Computed values

Calculations on ordered Hg0.2Mg0.8Se0.4Te0.6 [#160] (uniaxial ε_[11-20] = +1.6%, ε_⊥ = 0) with GW (G₀W₀@r²SCAN) yield a calculated band gap E_g of 1.75 eV.
With rev-vdW-DF2, we obtain for Cu1 O6 Si2 Sn1 [#148] a volume of 10.7 Å³/atom.
Calculations on Cu3 P2 Y1 [#164] with PET-OMat-S (machine-learned potential) yield a volume of 15.0 Å³/atom.
With PBEsol+DMFT, we obtain for L21 MnCo2Al (ε_biax = +1.6% in the (110) plane, all other strains zero) a long-time d-shell moment in the paramagnet (maximum over sites) of 3.242 μ_B and a maximum short-time (τ = 0) d-shell moment of 3.465 μ_B.
Calculations on ordered Cd0.25Zn0.75Se0.5Te0.5 [#25] with WC yield an average electron effective mass of 0.07 m₀.
Calculations on Mn5 Pt1 [#47] (constrained to the Mn5Co lattice) with DFT-PBEsol yield a calculated band gap E_g of 0.00 eV.
With HISS, we obtain for Al2 Hf1 Mn1 O6 [#146] (remark: not the ground state) an average electron effective mass of 0.60 m₀.
Calculations on carbon dioxide (CO2) [#136] (relaxed from P41212) with r²SCAN+D4 yield a formation energy of -1.40 eV per atom.
With r²SCAN+rVV10, we obtain for CoRu5Sn6 [C2/m] a volume of 19.2 Å³/atom.
Calculations on ordered Mg0.5Hg0.25Zn0.25S [#8] (ε_biax = +3% in the (010) plane, all other strains zero) with DFT (r2SCAN) yield an absorption edge at α = 10 μm⁻¹ of 2.770 eV, a reflectivity at 589 nm of 19.77 %, a n(589 nm) of 2.582, an optical extinction coefficient at a wavelength of 589 nm of 0.204, a n(193 nm) of 2.325 and an optical extinction coefficient at a wavelength of 193 nm of 1.476.
Calculations on tungsten mononitride (WN) [#186] (ε_biax = +1.6% in the (0001) plane, all other strains zero) with DFT-PBEsol (remark: doubtful) yield a strain energy per atom of 11.74 meV atom⁻¹.
Calculations on In2 N1 P1 [#156] with DFT-PBEsol yield a volume of 20.1 Å³/atom.
Calculations on Mg1 S4 V2 [#58] (constrained to the MgNb2S4 lattice) with hybrid DFT (HSE06) yield a calculated lowest direct bandgap of 0.720 eV.
With PBEsol0, we obtain for S3 Se3 Sn2 Zr1 [#146] a calculated lowest direct bandgap of 2.184 eV.
With hybrid DFT (HSE06), we obtain for As1 Cu3 Se4 [#215] (ε_[001] = -1%, uniaxial) a calculated band gap E_g of 0.00 eV. As measured, unstrained As1 Cu3 Se4 (I-42m) has a band gap of 0.88 eV (298 K).
Calculations on Pd12 Re1 [#204] with hybrid DFT (HSE06) yield a Poisson's ratio (Hill) of 0.348, a polycrystalline longitudinal sound velocity of 4.454 km s⁻¹, an isotropic aggregate V_S of 2.148 km s⁻¹ and a Debye temperature derived from elastic moduli of 288.9 K.
Calculations on F1 Na3 Te1 [#221] (+1.5% biaxial strain parallel to (001)) with WC yield a hole conductivity effective mass (directional harmonic mean) of 0.777 m₀.
With hybrid DFT (HSE06), we obtain for Cs1 F6 Li1 Zr1 [#149] (+3% biaxial strain parallel to (0001)) (remark: doubtful) an average electron effective mass of 1.53 m₀.
Calculations on CrCdO6I [P-31c] (spins alternating (0001) planes) with hybrid DFT (HSE06) yield a calculated lowest direct bandgap of 3.140 eV and a largest local spin magnetic moment μ_spin of 2.841 μ_B.
With r²SCAN+D3(BJ), we obtain for Pt2 S2 Se4 Zr1 [#8] an average electron effective mass of 0.43 m₀.
Calculations on ordered Sr0.5Ca0.5CrO4 [#119] with HSE06+BSE yield a binding energy of the lowest Q = 0 exciton of 2.429 eV and an energy of the first bright exciton of 2.157 eV.
With optB88-vdW, we obtain for F2 H2 O1 V2 [#15] ([010], [001] shear strain component = +2.4%) an average electron effective mass of 2.34 m₀.
With PET-OMat-S+D3(BJ) (machine-learned potential), we obtain for ordered BaZnSe1.5S0.5 [#12] an isotropic aggregate V_S of 1.765 km s⁻¹ and a Debye temperature derived from elastic moduli of 180.9 K.
Calculations on Cl6 Mn1 Ni1 [#162] with hybrid DFT (HSE06) yield a calculated band gap E_g of 1.87 eV.
Calculations on delafossite PtCoO2 with DFT (r2SCAN) yield a density of states within about 0.2 eV of the Fermi energy of 0.132 states/eV per atom.
Calculations on chromium disilicide (CrSi2) [#70] with DFT-PBEsol yield a lowest Γ-point phonon frequency excluding acoustic modes (imaginary reported as negative) of 182.7 1/cm, a reflectivity at 589 nm of 47.71 %, a n(589 nm) of 4.023, an optical extinction coefficient at a wavelength of 589 nm of 2.355, a n(193 nm) of 2.078 and an optical extinction coefficient at a wavelength of 193 nm of 3.958. Experiment gives CrSi2 (P6222) a refractive index of 2.458 (at 400 nm, polycrystalline film).
With rVV10, we obtain for Al1 Ga2 Te4 [#42] a density of states within about 0.4 eV of the Fermi energy of 0.230 states/eV per atom.
With DFT-PBEsol, we obtain for Mg3SiO [Pm-3m] a volume of 14.7 Å³/atom.
Calculations on C1 In1 Sc2 Y1 [#123] with MACE-MPA-0 (machine-learned potential) yield a volume of 20.4 Å³/atom.
Calculations on AgAu2Pb [Cmc21] with TM yield a calculated band gap E_g of 0.00 eV.
With r²SCAN+D3(BJ), we obtain for α-carbon tetrafluoride [#15] (at 1 gigapascals) an average electron effective mass of 0.66 m₀.
Calculations on Ti8N [P42/mnm] with DFT-PBEsol yield a lowest Γ-point phonon frequency excluding acoustic modes (imaginary reported as negative) of -49.96 1/cm.